Simulation summary

[r2SCAN+rVV10] 2H-molybdenum diselenide (space group P6₃/mmc), Ba atom occupying a Mo lattice site (BaMo): nearest-neighbour Ba–Se distance, charge state +1 = 2.81 Å, displacement of Ba from the lattice site in charge state +1 = 0.68 Å